4H-silicon carbide, Cu dopant on a Si site, on the hexagonal site of Si, net spin 3 μB at charge 0 and 2 μB at charge -1 by r2SCAN + one-dimensional multiphonon theory with HSE06 coupling (remark: from an extrapolated curve; other routes probably dominate; such values missed their lab check badly, and real capture can be far faster) → direct multiphonon capture cross-section at 300 K (electron capture at charge 0) 1e-23 cm²
GaN (gallium nitride), Ge dopant on a N site, net spin 1 μB at charge +4 and 2 μB at charge +3, in a metastable form at charge +4 by HSE06 + one-dimensional multiphonon theory (remark: it has rearranged away from the named sites; one charge is never the lowest (negative U); the same atoms are lower as another defect; the spin is unsure; a lower electronic state was found; one vibration describes it poorly; from an extrapolated curve; other routes probably dominate; depends on where the coupling is taken; such values missed their lab check badly, and real capture can be far faster) → direct multiphonon capture cross-section at 300 K (electron capture at charge +4) 2.9e-19 cm², direct multiphonon capture cross-section at 150 K (electron capture at charge +4) 1e-19 cm², direct multiphonon capture cross-section at 450 K (electron capture at charge +4) 8.5e-19 cm², direct multiphonon capture coefficient at 300 K (electron capture at charge +4) 7.4e-12 cm³/s, activation energy of the capture cross-section near 300 K (electron capture at charge +4) 0.06 eV
monoclinic HfO2 (P21/c), interstitial C, net spin 1 μB at charge +3 and 0 μB at charge +2, in a metastable form at charge +3 by HISS + one-dimensional multiphonon theory with HSE06 coupling (remark: one charge is never the lowest (negative U); the host also self-traps holes; the repulsion is overstated; such values missed their lab check badly, and real capture can be far faster) → direct multiphonon capture cross-section at 300 K (hole capture at charge +2) 8.3e-20 cm²